Calculated properties

| Compound | Symmetry | Case | Functional | Remark | Result |
|---|---|---|---|---|---|
| C22H3 | P-1 | no spin | r²SCAN+rVV10 | - | V/N 8.2 A^3/atom |
| ZnIn2Ga2As4Te | Cm | - | r²SCAN+rVV10 | - | bulk modulus K 63 GPa |
| Mg4HgCd4S9 | P3m1 | - | r2SCAN | - | crystal density 3.94 g/cc; ΔE vs. competing phases 25 meV/atom; cohesive energy of the solid 3.23 eV per atom |
| CaCu2O2 | I41/amd, #141 | element: Ca | r²SCAN+U, harmonic | - | lowest optical phonon frequency at Γ from r2SCAN+U (negative if imaginary) 49 cm-1; max. phonon frequency at q = 0 (r2SCAN+U, without NAC) 623 cm-1; wavenumber of the softest cell-doubling mode from r²SCAN+U (negative when imaginary) -24 cm-1; wavenumber of the largest imaginary mode at the r²SCAN+U level (written as negative, 0 if absent) -24 cm-1; maximum phonon frequency (r2SCAN+U) 688 cm-1 |
| Os4AlSi3 | P4/mmm, #123 | (001)-oriented surface | r2SCAN | - | γ_surf 2.17 J m-2 |
| CaSn4Se5 | R-3m, #166 | temperature: 300 | Boltzmann equation in PET-MAD, on a structure that the potential relaxed and DFT didn't | - | MLIP-predicted mean relative line width of the phonon modes at 300 K from the Peierls-Boltzmann equation 24.36 % |
| ordered Ge1.5Si0.5Te3 | R3, #146 | - | r²SCAN+rVV10 | - | V/N 33.5 A^3/atom |
| MgCdZn2Se4 | I-42m | temperature: 300 | HSE06 | - | HSE06 BTE lattice thermal conductivity κL in the best-conducting direction at 300 K 8.06 W/(m·K); κL,avg (300 K, isotopically pure, BTE, HSE06) 8.23 W/(m·K); HSE06-BTE ratio of four-phonon to total scattering for heat-conducting modes at T = 300 K 14.9 %; cutoff MFP giving half of the total lattice thermal conductivity at 300 K by the BTE with the HSE06 hybrid functional 121.5 nm; BTE-calculated a-axis lattice thermal conductivity κL at T = 300 K at the HSE06 level 8.06 W/(m·K); lattice thermal conductivity along the b axis at 300 K from the Boltzmann transport equation with HSE06 8.06 W/(m·K) |
| ordered Ge0.875Si0.125 | Pm, #6 | - | r2SCAN | - | V/N 23.1 A^3/atom |
| Li2Sn2Te3 | R-3m, #166 | - | HSE06 | - | calculated bandgap 0.70 eV |
| NaPaO3 | R-3c, #167 | - | r²SCAN+rVV10 | - | shear modulus 49 GPa; Young's modulus of elasticity 129 GPa |
| VIrGe | F-43m | temperature: 300, mass of: Ir, mass: 300.0 | Boltzmann equation in r²SCAN, with Ir's mass set to 300 | - | off-diagonal share of the phonon thermal conductivity at 300 K from r2SCAN Boltzmann transport with one atomic species assigned a different mass 0.78 %; four-phonon scattering fraction for heat-carrying modes at 300 K from the Boltzmann transport equation with r2SCAN and an altered atomic mass for one element 3.1 %; phonon MFP at 50% κL accumulation at 300 K from the r2SCAN BTE with the atomic mass of one element modified 143.6 nm; κL along a at 300 K (BTE, r2SCAN, one element's mass modified) 30.16 W/(m·K); phonon thermal conductivity along the b axis at T = 300 K from r²SCAN Boltzmann transport calculations with the mass of one atomic species modified 30.16 W/(m·K); phonon thermal conductivity in the c direction at 300 K from the BTE with r2SCAN force constants and one element assigned a different mass 30.16 W/(m·K) |
| Re4FeOs3 | P-6m2 | - | r²SCAN, with independent particles | - | film extinction coefficient at 193 nm 3.00; film refractive index at 193 nm 1.35; layer thickness d (OD = 3, λ = 193 nm) 36 nm |
| chalcopyrite magnesium silicon arsenide | - | - | r2SCAN | - | r2SCAN high-frequency relative permittivity 8.66 |
| ordered ZnGe0.5Si0.5N2 | P21, #4 | - | r2SCAN | - | lattice thermal conductivity along the most conductive direction at 300 K (BTE, r2SCAN) 53.13 W/(m·K) |
| Th3Pd5-type Er3Si5 | - | - | r²SCAN+rVV10 | - | signed spin polarisation of the current (majority +, minority −) 0.00 %; rms Fermi velocity 5.53 10⁵ m/s; ωp,min over all directions 3.37 eV; resistivity × mean free path (ρλ) 24.1 10⁻¹⁶ Ω m²; product of bulk resistivity and mean free path along the most favourable axis 20.2 10⁻¹⁶ Ω m²; resistivity × electron MFP, worst axis 26.7 10⁻¹⁶ Ω m² |
| Ag2SiTe3 | Cc, #9 | (111)-oriented surface | r2SCAN | - | γ_surf 0.27 J m-2 |
| Ge5Te6 | Cc, #9 | - | HSE06 | - | calculated direct gap Eg^dir 0.59 eV |
| MgAl2Zr7N11 | Cm, #8 | - | PBEsol | - | V/N 12.1 A^3/atom |
| CaPb4Te5 | C2/m | - | r2SCAN | - | r2SCAN high-frequency relative permittivity 16.34 |
| Na3CaSi8 | P-4m2, #115 | - | r2SCAN | - | crystal density 2.33 g/cc; ΔE vs. competing phases 151 meV/atom; cohesive energy of the solid 3.55 eV per atom; N(EF) 0.33 per eV per atom |
| Si7C8P | F-43m, #216 | - | r²SCAN, from the optical spectrum | - | intraband plasma frequency 4.04 eV |
| CsCuO | Cmcm, #63 | temperature: 300 | r²SCAN+U | - | r2SCAN+U Boltzmann-transport lattice thermal conductivity κl along the highest-κ direction at 300 K 2.25 W/(m·K); average κL at 300 K without isotope scattering (r2SCAN+U, phonon BTE) 1.39 W/(m·K); four-phonon scattering fraction for heat-carrying modes at 300 K from the Boltzmann transport equation with r2SCAN+U 19.0 %; MFP above which phonons contribute half of κL at 300 K from the Boltzmann transport equation with r²SCAN+U 6.2 nm; lattice thermal conductivity along the a axis at 300 K from the Boltzmann transport equation with r2SCAN+U 1.13 W/(m·K); b-axis lattice thermal conductivity κl at T = 300 K from Boltzmann transport theory at the r²SCAN+U level 0.77 W/(m·K) |
| wurtzite beryllia | P63mc, #186 | (21-30)-oriented surface | r²SCAN+rVV10 | - | γ_surf 1.85 J m-2 |
| Na3TlF6 | R3, #146 | - | r²SCAN+rVV10 | - | calculated bandgap 4.13 eV |
| Ba3TiRuO6 | R-3c, #167 | - | HSE06 | with a line 94% as strong at 375 cm⁻¹ | frequency of the most intense IR-active phonon with the HSE06 hybrid functional 207 cm-1 |
| MnAlNbO5 | P-1, #2 | - | r²SCAN+U | without LO-TO splitting | highest optical phonon frequency at Γ 929 cm-1 |
| TlPbF3 | Pnma, #62 | (100)-oriented surface | r²SCAN+rVV10 | - | γ_surf 0.20 J m-2 |
| MnAg3 | I4/mmm, #139 | (001)-oriented surface | r2SCAN | - | γ_surf 1.17 J m-2 |
| Ge2AsTe2 | R3m, #160 | - | rev-vdW-DF2 | - | crystal density 6.00 g/cc; ΔE vs. competing phases 30 meV/atom |
| Sc2WO6 | P21/c, #14 | - | r²SCANh | - | V/N 10.9 A^3/atom |
| W2IrB2 | Immm | - | r²SCAN+rVV10 | - | calculated bandgap 0.00 eV |